[transition-state theory on r2SCAN+rVV10] amorphous SiO2 with 4.1 Si-CH3 groups/nm², methoxo(methyl)bis(methylcyclopentadienyl)hafnium adsorbed, A = 1.45 nm², P = 10 Pa (remark: not checked against measurements; one patch of a glass that a learned potential made; the slab may have a lower form): log₁₀ of the equilibrium fractional surface coverage of the undissociated molecule at 250 °C, reactions excluded = -8.4